Simulation summary

CdTe (F-43m) with N on 1.56% of the Te sites (2.3×10²⁰ cm⁻³), periodic array of neutral dopants, at the undoped r2SCAN+rVV10 lattice, no spin-orbit coupling
functional: r2SCAN meta-GGA
remark: not checked against measurements
shift of the valence band edge on doping (aligned at the host's cores): 0.001 eV
spectral weight kept by the valence band edge: 97 %
share of the valence band edge on N: 1.2 %
shift of the conduction band edge on doping (aligned at the host's cores): -0.123 eV
spectral weight kept by the conduction band edge: 90 %
share of the conduction band edge on N: 1.9 %

amorphous indium-gallium oxide (2:1 In:Ga), In atom (bonded to 6 O; 2.72 Å from the defect) at an O vacancy holding two H (charge +2; as one H on metal and a hydroxyl; the missing O was bonded to 2 In and 1 Ga; nearest metals Ga at 1.9 Å, In at 2.2 Å, In at 2.2 Å, In at 3.4 Å and In at 3.7 Å)
functional: r2SCAN meta-GGA
remark: not checked against measurements; a learned potential made the glass; without the cell's charged background, about 0.2 eV higher per unit of positive charge; with the core hole its sign may differ
initial-state In 1s binding-energy shift (relative to its element's mean in the defect-free film): 0.07 eV
initial-state In 1s binding-energy shift (relative to the same atom without the defect): 0.23 eV

cubic BAs [F-43m], Pd migration by the interstitial mechanism, path: the lowest for long-range travel, charge 0
functional: DFT (PBEsol)
remark: not checked against measurements
isotropic principal value of the saddle's elastic dipole less the ground state's orientation average (positive if it expands the crystal): -1.1 eV

the reaction HF* → F* + H* on Si-terminated tetragonal WSi2(112) precovered with 12.1 F per nm², 1.24 nm² cell
functional: r2SCAN+rVV10//rev-vdW-DF2
remark: not checked against measurements; the surface itself rearranges; an adsorbed state may be short-lived; the layer has a lower arrangement that the search missed; the search may have missed a lower arrangement of the layer; may include a further rebuilding of the surface
reaction energy (each species adsorbed separately): -1.06 eV

CO2 adsorbed on a freestanding MoS2 monolayer with one S vacancy per 16 top-layer S sites, coverage 0.72 per nm², intact
functional: RPBE-D3//r2SCAN+rVV10
remark: not checked against measurements
adsorption energy (negative if bound): -0.21 eV

near-interface O vacancy in a-Al2O3/β-Ga2O3(-201), 1.4 Å into the amorphous Al2O3 from interface 1
functional: HSE06 hybrid DFT
remark: one site in one model; shallow levels aren't counted; a lower structure may be missing
stable charge with the Fermi level at the VBM of β-Ga2O3: 2 e
stable charge with the Fermi level at the CBM of β-Ga2O3: 0.00 e

In-Ga-Zn oxide (amorphous, 1:4:1 metal atomic ratio), O atom (neighbours Ga at 1.85 Å (which has 4 O), Zn at 1.89 Å (4 O), In at 2.05 Å (5 O); 3.82 Å from the defect) at an O vacancy (charge +2; the missing O was bonded to 1 In and 2 Ga; nearest metals Ga at 1.7 Å, Ga at 2.1 Å, In at 2.8 Å, Zn at 3.0 Å and Ga at 3.4 Å), 1 eV broadening, energy scale calibrated to ZnO's measured peak
functional: r2SCAN with a full core hole
remark: such values missed their lab check; a learned potential made the glass
peak energy of the O K-edge absorption (5th of 5 peaks): 542.4 eV

hydroxylated (001) face of anatase-phase TiO2 bearing 4.7 terminal OH groups per square nanometer, surface Ti atom (bonded to 5 O, and to I of the adsorbate; 1.6 Å below the adsorbate-free surface's top heavy atom; one of 3 alike) beside intact adsorbed HfI4, coverage 0.78 per nm²
functional: r2SCAN on r2SCAN+rVV10 geometries
remark: the real surface's full reconstruction is left out; less sure, as electrons probably drifted into a level that the hole pulls down
Bader charge of Ti (with the core hole, counting its charge): 2.05 e